According to phonons alone in r2SCAN, at 300 K, Dy2Rh3In (space group P-3m1) has an electron mean free path λ at room temperature (r2SCAN, with any SOC correction) of 16.4 nm and a ρ_ph(300 K) from r2SCAN with any SOC correction of 16.91 μΩ·cm.

According to phonons alone in r2SCAN, at 300 K, Sc4S3 (space group R-3m) has an electron mean free path λ at room temperature (r2SCAN, with any SOC correction) of 4.5 nm and a ρ_ph(300 K) from r2SCAN with any SOC correction of 95.43 μΩ·cm.

According to the Boltzmann equation for a metal (on r2SCAN's electron-phonon coupling, with PBEsol's spin-orbit correction), Hf2PSe2 (space group R-3m) has an electron mean free path λ at room temperature (r2SCAN, with any SOC correction) of 4.6 nm, a phonon-limited electrical resistivity at room temperature of 52.82 μΩ·cm, an electrical resistivity of a square nanowire 8 nm wide at room temperature (r2SCAN, with any SOC correction) of 50.1 μΩ·cm, a r2SCAN Drude scattering time τ of electrons at room temperature, including any SOC correction of 6.4 fs, a ρ_max/ρ_min over directions (r2SCAN, SOC-corrected where applicable) of 12.85 and an electrical resistivity due to phonon scattering at room temperature in the direction of highest conductivity (r²SCAN plus any spin-orbit coupling correction) of 36.59 μΩ·cm.

At the the Boltzmann equation for a metal (on r2SCAN's electron-phonon coupling, with PBEsol's spin-orbit correction) level, Ni5Zn2Sn (space group I4/mmm) shows an electron mean free path λ at room temperature (r2SCAN, with any SOC correction) of 11.3 nm, a ρ_ph(300 K) from r2SCAN with any SOC correction of 9.58 μΩ·cm, an electrical resistivity of a square nanowire 8 nm wide at room temperature (r2SCAN, with any SOC correction) of 16.6 μΩ·cm, an electron momentum relaxation time at room temperature (Drude model) of 21.9 fs, a ρ_max/ρ_min over directions (r2SCAN, SOC-corrected where applicable) of 1.54 and an electrical resistivity due to phonon scattering at room temperature in the direction of highest conductivity (r²SCAN plus any spin-orbit coupling correction) of 7.33 μΩ·cm.

At the the Boltzmann equation for a metal (on r2SCAN's electron-phonon coupling, with PBEsol's spin-orbit correction) level, Ti3WC4 (space group R-3m) shows an electron mean free path λ at room temperature (r2SCAN, with any SOC correction) of 5.7 nm, a ρ_ph(300 K) from r2SCAN with any SOC correction of 35.86 μΩ·cm, an electrical resistivity of a square nanowire 8 nm wide at room temperature (r2SCAN, with any SOC correction) of 55.0 μΩ·cm, a r2SCAN Drude scattering time τ of electrons at room temperature, including any SOC correction of 7.3 fs, a ratio of the resistivity along the least conductive direction to that along the most conductive of 1.20 and a phonon contribution to the resistivity at room temperature along the best-conducting axis of 31.84 μΩ·cm.

According to the Boltzmann equation for a metal (on r2SCAN's electron-phonon coupling, with PBEsol's spin-orbit correction), Y3Sb2Te (space group P-3m1) has an electron mean free path λ at room temperature (r2SCAN, with any SOC correction) of 12.1 nm, a ρ_ph(300 K) from r2SCAN with any SOC correction of 22.60 μΩ·cm, an electrical resistivity of a square nanowire 8 nm wide at room temperature (r2SCAN, with any SOC correction) of 52.8 μΩ·cm, a r2SCAN Drude scattering time τ of electrons at room temperature, including any SOC correction of 15.9 fs, a ρ_max/ρ_min over directions (r2SCAN, SOC-corrected where applicable) of 1.26 and an electrical resistivity due to phonon scattering at room temperature in the direction of highest conductivity (r²SCAN plus any spin-orbit coupling correction) of 21.02 μΩ·cm.

At the phonons alone in r2SCAN, at 300 K level, antiperovskite Ti3InC (space group Pm-3m) shows an electron mean free path λ at room temperature (r2SCAN, with any SOC correction) of 4.0 nm and a phonon-limited electrical resistivity at room temperature of 43.12 μΩ·cm.

According to the Boltzmann equation for a metal (on r2SCAN's electron-phonon coupling, with PBEsol's spin-orbit correction), HfNi2B2 (space group I4/mmm) has an electron mean free path λ at room temperature (r2SCAN, with any SOC correction) of 9.3 nm, a ρ_ph(300 K) from r2SCAN with any SOC correction of 13.52 μΩ·cm, an electrical resistivity of a square nanowire 8 nm wide at room temperature (r2SCAN, with any SOC correction) of 15.3 μΩ·cm, a r2SCAN Drude scattering time τ of electrons at room temperature, including any SOC correction of 15.5 fs, a ratio of the resistivity along the least conductive direction to that along the most conductive of 2.69 and a phonon contribution to the resistivity at room temperature along the best-conducting axis of 7.86 μΩ·cm.

According to phonons alone in r2SCAN, at 300 K, Er4Ni3Ga (space group Pmm2) has an electron mean free path λ at room temperature (r2SCAN, with any SOC correction) of 5.0 nm and a phonon-limited electrical resistivity at room temperature of 47.47 μΩ·cm.

According to the Boltzmann equation for a metal (on r2SCAN's electron-phonon coupling, with PBEsol's spin-orbit correction), ScHf2N3 (space group P-3m1) has an electron mean free path λ at room temperature (r2SCAN, with any SOC correction) of 6.7 nm, a phonon-limited electrical resistivity at room temperature of 15.07 μΩ·cm, an electrical resistivity of a square nanowire 8 nm wide at room temperature (r2SCAN, with any SOC correction) of 24.9 μΩ·cm, a r2SCAN Drude scattering time τ of electrons at room temperature, including any SOC correction of 6.5 fs, a ρ_max/ρ_min over directions (r2SCAN, SOC-corrected where applicable) of 1.14 and an electrical resistivity due to phonon scattering at room temperature in the direction of highest conductivity (r²SCAN plus any spin-orbit coupling correction) of 14.46 μΩ·cm.

According to phonons alone in r2SCAN, at 300 K, Sc5Zr3N8 (space group R-3m) has an electron mean free path λ at room temperature (r2SCAN, with any SOC correction) of 11.3 nm and a phonon-limited electrical resistivity at room temperature of 11.79 μΩ·cm.

According to phonons alone in r2SCAN, at 300 K, Sc2Ti2N3 (space group C2/m) has an electron mean free path λ at room temperature (r2SCAN, with any SOC correction) of 5.7 nm and a ρ_ph(300 K) from r2SCAN with any SOC correction of 44.54 μΩ·cm.

At the phonons alone in r2SCAN, at 300 K level, BaPd2P2 (space group I4/mmm) shows an electron mean free path λ at room temperature (r2SCAN, with any SOC correction) of 2.3 nm and a ρ_ph(300 K) from r2SCAN with any SOC correction of 78.61 μΩ·cm.

According to phonons alone in r2SCAN, at 300 K, Ti4Al2CN (space group P-3m1) has an electron mean free path λ at room temperature (r2SCAN, with any SOC correction) of 6.9 nm and a ρ_ph(300 K) from r2SCAN with any SOC correction of 31.28 μΩ·cm.

According to phonons alone in r2SCAN, at 300 K, Ba2Mg6Si3 (space group P-62m) has an electron mean free path λ at room temperature (r2SCAN, with any SOC correction) of 3.7 nm and a ρ_ph(300 K) from r2SCAN with any SOC correction of 114.68 μΩ·cm.

At the phonons alone in r2SCAN, at 300 K level, ZrNbAg (space group P4/nmm) shows an electron mean free path λ at room temperature (r2SCAN, with any SOC correction) of 4.1 nm and a phonon-limited electrical resistivity at room temperature of 28.07 μΩ·cm.

According to phonons alone in r2SCAN, at 300 K, Ca2Zn7Ga (space group P-4m2) has an electron mean free path λ at room temperature (r2SCAN, with any SOC correction) of 7.0 nm and a phonon-limited electrical resistivity at room temperature of 15.67 μΩ·cm.

At the phonons alone in r2SCAN, at 300 K level, titanium diphosphide (TiP2) (space group Pnma) shows an electron mean free path λ at room temperature (r2SCAN, with any SOC correction) of 9.7 nm and a ρ_ph(300 K) from r2SCAN with any SOC correction of 46.98 μΩ·cm.

At the phonons alone in r2SCAN, at 300 K level, ZrNbRh6 (space group P63/mmc) shows an electron mean free path λ at room temperature (r2SCAN, with any SOC correction) of 7.8 nm and a ρ_ph(300 K) from r2SCAN with any SOC correction of 15.07 μΩ·cm.

At the phonons alone in r2SCAN, at 300 K level, V3PN (space group Cmcm) shows an electron mean free path λ at room temperature (r2SCAN, with any SOC correction) of 2.0 nm and a ρ_ph(300 K) from r2SCAN with any SOC correction of 66.06 μΩ·cm.

According to phonons alone in r2SCAN, at 300 K, Rh (space group Fm-3m) has an electron mean free path λ at room temperature (r2SCAN, with any SOC correction) of 7.7 nm and a ρ_ph(300 K) from r2SCAN with any SOC correction of 4.58 μΩ·cm.

At the phonons alone in r2SCAN, at 300 K level, LaMg4Cu (space group P-62m) shows an electron mean free path λ at room temperature (r2SCAN, with any SOC correction) of 5.2 nm and a phonon-limited electrical resistivity at room temperature of 38.11 μΩ·cm.

According to phonons alone in r2SCAN, at 300 K, ScZr4N4 (space group I4/m) has an electron mean free path λ at room temperature (r2SCAN, with any SOC correction) of 4.9 nm and a phonon-limited electrical resistivity at room temperature of 35.73 μΩ·cm.

At the the Boltzmann equation for a metal (on r2SCAN's electron-phonon coupling, with PBEsol's spin-orbit correction) level, Sc3HfN4 (space group Cmmm) shows an electron mean free path λ at room temperature (r2SCAN, with any SOC correction) of 17.1 nm, a ρ_ph(300 K) from r2SCAN with any SOC correction of 10.18 μΩ·cm, an electrical resistivity of a square nanowire 8 nm wide at room temperature (r2SCAN, with any SOC correction) of 24.9 μΩ·cm, a r2SCAN Drude scattering time τ of electrons at room temperature, including any SOC correction of 18.0 fs, a ρ_max/ρ_min over directions (r2SCAN, SOC-corrected where applicable) of 1.03 and an electrical resistivity due to phonon scattering at room temperature in the direction of highest conductivity (r²SCAN plus any spin-orbit coupling correction) of 10.08 μΩ·cm.

At the phonons alone in r2SCAN, at 300 K level, Pd2Ga (space group Pnma) shows an electron mean free path λ at room temperature (r2SCAN, with any SOC correction) of 8.3 nm and a ρ_ph(300 K) from r2SCAN with any SOC correction of 17.14 μΩ·cm.

At the phonons alone in r2SCAN, at 300 K level, Y3Ti2N4 (space group C2/m) shows an electron mean free path λ at room temperature (r2SCAN, with any SOC correction) of 5.6 nm and a phonon-limited electrical resistivity at room temperature of 54.29 μΩ·cm.

According to the Boltzmann equation for a metal (on r2SCAN's electron-phonon coupling, with PBEsol's spin-orbit correction), In4As3Te (space group I-42m) has an electron mean free path λ at room temperature (r2SCAN, with any SOC correction) of 7.4 nm, a phonon-limited electrical resistivity at room temperature of 41.94 μΩ·cm, an electrical resistivity of a square nanowire 8 nm wide at room temperature (r2SCAN, with any SOC correction) of 72.2 μΩ·cm, a r2SCAN Drude scattering time τ of electrons at room temperature, including any SOC correction of 9.5 fs, a ρ_max/ρ_min over directions (r2SCAN, SOC-corrected where applicable) of 1.27 and an electrical resistivity due to phonon scattering at room temperature in the direction of highest conductivity (r²SCAN plus any spin-orbit coupling correction) of 38.99 μΩ·cm.

At the phonons alone in r2SCAN, at 300 K level, Pd5InP (space group P4/mmm) shows an electron mean free path λ at room temperature (r2SCAN, with any SOC correction) of 26.3 nm and a phonon-limited electrical resistivity at room temperature of 12.58 μΩ·cm.

According to phonons alone in r2SCAN, at 300 K, δ′-Ti2N (space group I41/amd) has an electron mean free path λ at room temperature (r2SCAN, with any SOC correction) of 5.2 nm and a phonon-limited electrical resistivity at room temperature of 38.29 μΩ·cm.

At the the Boltzmann equation for a metal (on r2SCAN's electron-phonon coupling, with PBEsol's spin-orbit correction) level, CaAuGa (space group Pnma) shows an electron mean free path λ at room temperature (r2SCAN, with any SOC correction) of 6.1 nm, a phonon-limited electrical resistivity at room temperature of 38.92 μΩ·cm, an electrical resistivity of a square nanowire 8 nm wide at room temperature (r2SCAN, with any SOC correction) of 44.0 μΩ·cm, a r2SCAN Drude scattering time τ of electrons at room temperature, including any SOC correction of 9.5 fs, a ρ_max/ρ_min over directions (r2SCAN, SOC-corrected where applicable) of 2.06 and an electrical resistivity due to phonon scattering at room temperature in the direction of highest conductivity (r²SCAN plus any spin-orbit coupling correction) of 28.66 μΩ·cm.

At the phonons alone in r2SCAN, at 300 K level, SrCaZn (space group P4/nmm) shows an electron mean free path λ at room temperature (r2SCAN, with any SOC correction) of 7.7 nm and a ρ_ph(300 K) from r2SCAN with any SOC correction of 25.62 μΩ·cm.

At the phonons alone in r2SCAN, at 300 K level, TiVTc2 (space group Fm-3m) shows an electron mean free path λ at room temperature (r2SCAN, with any SOC correction) of 8.8 nm and a ρ_ph(300 K) from r2SCAN with any SOC correction of 9.04 μΩ·cm.